First-principles data

## calcium digermanide [P4_2/mnm, no. 136]
mTASK results
density of states within about 0.2 eV of the Fermi level: 0.169 states/eV per atom

## Mo4W2Nb [C2/m, no. 12], under an applied pressure of 12 GPa
r²SCAN+rVV10 results
density of states within about 0.2 eV of the Fermi level: 0.442 states/eV per atom

## Fe3MnSi4 [R3, no. 146], (0001) biaxial strain, ε = -0.8%
PBEsol results
density of states within about 0.2 eV of the Fermi level: 0.777 states/eV per atom
spin polarisation near the Fermi level: -20.18 %
mean in-plane stress, positive in tension: -4.179 GPa

## palladium monosilicide [F-43m, no. 216]
SCAN+rVV10 results
density of states within about 0.2 eV of the Fermi level: 0.409 states/eV per atom
mean Fermi velocity: 10.33 10⁵ m/s
energy relative to the Pnma structure: 570.5 meV/atom

## CoRu3Mn [I4mm, no. 107]
r2SCAN results
remark: not the ground state; doubtful
density of states within about 0.2 eV of the Fermi level: 1.011 states/eV per atom
spin polarisation near the Fermi level: 5.03 %
largest spin moment on one atom: 3.705 μB

## niobium monoxide [Pm-3m, no. 221], [001]–[110] shear strain: +6.75%
AM05 results
density of states within about 0.2 eV of the Fermi level: 0.408 states/eV per atom
energy relative to the unstrained cell: 19.62 meV/atom
shear stress: 7.423 GPa

## In3Cd2ZnTa [C2/m, no. 12]
vdW-DF results
density of states within about 0.2 eV of the Fermi level: 0.271 states/eV per atom

## ordered BaZnGe0.5Sn0.5 [P-6m2, no. 187], uniaxially strained by +1.5% along [0001]
r2SCAN results
density of states within about 0.2 eV of the Fermi level: 0.239 states/eV per atom
uniaxial stress, positive in tension: 0.815 GPa

## BiIn4Au2 [I4mm, no. 107]
LDA results
density of states within about 0.2 eV of the Fermi level: 0.393 states/eV per atom

## In2Pd2AgNi [P3m1, no. 156]
PBEsol+SOC results
density of states within about 0.2 eV of the Fermi level: 0.448 states/eV per atom

## tantalum carbide [Cmcm, no. 63]
PBEsol results
density of states within about 0.2 eV of the Fermi level: 0.273 states/eV per atom
mean Fermi velocity: 7.135 10⁵ m/s

## Al5SiS4 [I4/m, no. 87], under an applied pressure of 4 GPa
PBEsol results
density of states within about 0.2 eV of the Fermi level: 0.257 states/eV per atom

## Ti4CdSiC2 [P-6m2]
LDA results
density of states within about 0.2 eV of the Fermi level: 0.472 states/eV per atom

## Sc2InSe [P63/mmc]
r²SCAN+rVV10 results
density of states within about 0.2 eV of the Fermi level: 0.558 states/eV per atom

## Mo4W5 [I4/mmm, no. 139], uniaxially strained by +1.5% along [110]
PBEsol results
density of states within about 0.2 eV of the Fermi level: 0.520 states/eV per atom
energy relative to the unstrained cell: 4.071 meV/atom
uniaxial stress, positive in tension: 5.531 GPa

## Bi3PtNi [P2_1/m, no. 11], uniaxial [001] strain of +1.5%, laterally clamped
LDA results
density of states within about 0.2 eV of the Fermi level: 0.502 states/eV per atom

## DyRuNi [Imma]
PBEsol results
density of states within about 0.2 eV of the Fermi level: 2.699 states/eV per atom
spin polarisation near the Fermi level: -70.50 %
largest spin moment on one atom: 4.701 μB

## Co3RuSc4 [P4/mmm, no. 123]
rMS-RPBEl results
remark: doubtful: the k-mesh, or the interpolation on it, may be too coarse
density of states within about 0.2 eV of the Fermi level: 0.334 states/eV per atom

## Lu2O [P-3m1, no. 164]
r²SCAN+rVV10 results
density of states within about 0.2 eV of the Fermi level: 0.920 states/eV per atom
mean Fermi velocity: 3.293 10⁵ m/s

## AgUP2 [I4/mmm, no. 139]
HISS results
density of states within about 0.2 eV of the Fermi level: 0.258 states/eV per atom
spin polarisation near the Fermi level: 57.39 %
largest spin moment on one atom: 1.937 μB

## Mo3V5 [P4/mmm, no. 123], uniaxially strained by -1.2% along [001]
PBEsol results
density of states within about 0.2 eV of the Fermi level: 0.991 states/eV per atom
energy relative to the unstrained cell: 1.679 meV/atom
uniaxial stress, positive in tension: -3.496 GPa

## MnTiTe4 [P-3m1, no. 164], (0001) biaxial strain, ε = -1.5%
r²SCAN+rVV10 results
density of states within about 0.2 eV of the Fermi level: 0.477 states/eV per atom
spin polarisation near the Fermi level: 53.52 %
largest spin moment on one atom: 3.532 μB

## WC [P63/mmc]
mBEEF results
density of states within about 0.2 eV of the Fermi level: 0.519 states/eV per atom

## AuPd2Ta [I4/mmm, no. 139], at the lattice parameters of TaPd2Cu
WC results
density of states within about 0.2 eV of the Fermi level: 0.535 states/eV per atom
mean Fermi velocity: 3.905 10⁵ m/s

## antimony phosphide [C2/m, no. 12]
TM results
density of states within about 0.2 eV of the Fermi level: 0.216 states/eV per atom
mean Fermi velocity: 10.10 10⁵ m/s

## Au2Pd6Cr [C2/m, no. 12]
r2SCAN results
remark: not the ground state
density of states within about 0.2 eV of the Fermi level: 1.072 states/eV per atom
spin polarisation near the Fermi level: 40.02 %
largest spin moment on one atom: 3.469 μB

## CoTa5 [P4/mmm, no. 123]
PBEsol results
density of states within about 0.2 eV of the Fermi level: 0.988 states/eV per atom
shear modulus (Hill average): 51.32 GPa
Young's modulus (Hill average): 142.8 GPa
elastic constant C11: 273.7 GPa
elastic constant C12: 216.7 GPa
elastic constant C13: 175.5 GPa

## HfSTe [Aem2, no. 39], [001]–[010] shear strain: +6.75%
HSE06+D3(BJ) results
density of states within about 0.2 eV of the Fermi level: 0.083 states/eV per atom

## AgIrHf [Cmcm, no. 63]
HISS results
density of states within about 0.2 eV of the Fermi level: 0.322 states/eV per atom

## WSrF6 [Fm-3m, no. 225], relaxed from Fm-3m
PBEsol results
remark: doubtful: the average over energy may be far from the value at the Fermi level itself, and can even change the other way
density of states within about 0.2 eV of the Fermi level: 1.905 states/eV per atom

## ZnRh4Zr2Ti [R-3m, no. 166]
PBEsol results
density of states within about 0.2 eV of the Fermi level: 0.944 states/eV per atom

## Pt7Rh2 [Fmmm, no. 69]
r2SCAN results
density of states within about 0.2 eV of the Fermi level: 1.857 states/eV per atom
shear modulus (Hill average): 76.32 GPa
Young's modulus (Hill average): 209.5 GPa
Poisson's ratio (Hill average): 0.372
longitudinal speed of sound in a polycrystal: 4.398 km/s
transverse speed of sound in a polycrystal: 1.984 km/s